FeCo₂Ge₂As₄ in P2₁/c by r2SCAN => magnetization M 0.00 Bohr magnetons per atom
HgTe4 in P3121 by r2SCAN+rVV10 => magnetization M 0.00 Bohr magnetons per atom
BaMgO₂ in Cmcm by r2SCAN => magnetization M 0.00 Bohr magnetons per atom
IrS2 in P-3m1 by r2SCAN => magnetization M 0.00 Bohr magnetons per atom
Hf10RuSb5 in I422 by r2SCAN => magnetization M 0.00 Bohr magnetons per atom
AlTe in P2/m by r2SCAN+rVV10 => magnetization M 0.00 Bohr magnetons per atom
PtSnS₄ in P-3m1 by r2SCAN+rVV10 => magnetization M 0.00 Bohr magnetons per atom
BaTb2O4 in Cmcm by r2SCAN (remark: 4f moments left out) => magnetization M 0.00 Bohr magnetons per atom
TiTeO5 in P21/c by r2SCAN+rVV10 => magnetization M 0.00 Bohr magnetons per atom
Sn₂SiSe₄ in P2₁2₁2₁ by r2SCAN+rVV10 => magnetization M 0.00 Bohr magnetons per atom
Cs₁₀LiCu₄Nb₄AsTe₂₀ in C2 by r2SCAN+rVV10 => magnetization M 0.00 Bohr magnetons per atom
Zr3Ge2 in P4/mbm by r2SCAN => magnetization M 0.00 Bohr magnetons per atom
K2SrNi4Ge4 in I4/mmm by r2SCAN => magnetization M 0.00 Bohr magnetons per atom
PtAlSn in F-43m by PBEsol => magnetization M 0.00 Bohr magnetons per atom
YIn2B3O9 in C2/c by HSE06 => magnetization M 0.00 Bohr magnetons per atom
K₂Ca₇ in P-3m1 by r2SCAN+rVV10 => magnetization M 0.00 Bohr magnetons per atom
pyrochlore cadmium pyrotantalate by r2SCAN => magnetization M 0.00 Bohr magnetons per atom
Pt₂Ti₄N₃ in P-3m1 by PBEsol => magnetization M 0.00 Bohr magnetons per atom
Li₂CaMgAl₂N₄ in P-1 by r2SCAN => magnetization M 0.00 Bohr magnetons per atom
Co₃OsIr₂ in Amm2 by r2SCAN => magnetization M 0.88 Bohr magnetons per atom
Rb₃Y₄Cu₆O₄I₁₃ in Pmma by r2SCAN => magnetization M 0.00 Bohr magnetons per atom
MnGa₁₄SiAs₁₆ in Cm by r2SCAN => magnetization M 0.00 Bohr magnetons per atom
LiCa7Mg16F48 in P2 by r2SCAN (remark: the magnetic order is undecided) => magnetization M 0.01 Bohr magnetons per atom
BaCu9Al4 in I4/mcm by r2SCAN => magnetization M 0.00 Bohr magnetons per atom
In8Ga24BiP31 in P1 by r2SCANh => magnetization M 0.00 Bohr magnetons per atom
Sr₁₆CuHf₁₅O₄₅F₃ in R3 by r2SCAN => magnetization M 0.00 Bohr magnetons per atom
Ca3Tm2Ge3O12 in Ia-3d by r2SCAN (remark: 4f moments left out) => magnetization M 0.00 Bohr magnetons per atom
Rb2LiVO4 in F-43m by r2SCAN+U => magnetization M 0.00 Bohr magnetons per atom
GaCr2RhO6 in R3 by HSE06 => magnetization M 0.00 Bohr magnetons per atom
Cu₂In₂O₅ in Pna2₁ by r2SCAN+U+rVV10 => magnetization M 0.00 Bohr magnetons per atom
Mg3WN4 in I-42m by r2SCAN+rVV10 => magnetization M 0.00 Bohr magnetons per atom
Li4MgN2 in C2/m by r2SCAN => magnetization M 0.00 Bohr magnetons per atom